Calculated properties

the aqueous conversion of [TiCl3(OH)2(H2O)]²⁻ (octahedral, doublet) to [TiCl3(OH)2]²⁻ (trigonal bipyramidal, doublet), balanced by liquid water by ωB97M-V/SMD//B3LYP-D4 with 12 explicit outer waters and a learned potential's vibrations (remark: not checked against measurements; unsure by about 10 kJ/mol) => standard Gibbs energy change at 25 °C 11.0 kJ/mol
aqueous conversion of [Ce(C6H5O7)(OH)(H2O)4]⁻ (dodecahedral, doublet, ligand bound by 1 alcohol OH and 2 carboxyl O, protonated at coordinated alcohol O) to [Ce(C6H5O7)(OH)(H2O)3]⁻ (capped trigonal prismatic, doublet, ligand bound by 1 alcohol OH and 2 carboxyl O, protonated at coordinated alcohol O), balanced by liquid water; ligand, in any protonation state: citrate by ωB97M-V/SMD//B3LYP-D4 with 12 explicit outer waters and a learned potential's vibrations (remark: not checked against measurements; unsure by about 10 kJ/mol) => standard Gibbs energy change at 25 °C 28.0 kJ/mol
aqueous conversion of [Ce(C3H5O3)(H2O)7]²⁺ (tricapped trigonal prismatic, doublet, ligand bound by 1 alcohol OH and 1 carboxyl O, protonated at coordinated alcohol O) to [Ce(C3H5O3)(H2O)8]²⁺ (capped square antiprismatic, doublet, ligand bound by 1 carboxyl O, protonated at alcohol O), balanced by liquid water; ligand, in any protonation state: L-lactate by ωB97M-V/SMD//B3LYP-D4 with 12 explicit outer waters and a learned potential's vibrations (remark: not checked against measurements; unsure by about 10 kJ/mol) => standard Gibbs energy change at 25 °C 18.0 kJ/mol
aqueous conversion of [Cd(C3H2O4)(OH)(H2O)3]⁻ (distorted trigonal bipyramidal, singlet, ligand bound by 1 carboxyl O) to [Cd(C3H2O4)(OH)(H2O)]⁻ (tetrahedral, singlet, ligand bound by 2 carboxyl O), balanced by liquid water; ligand, in any protonation state: malonate by r²SCAN-D4/SMD//B3LYP-D4 with no outer waters (remark: not checked against measurements) => standard Gibbs energy change at 25 °C -7.7 kJ/mol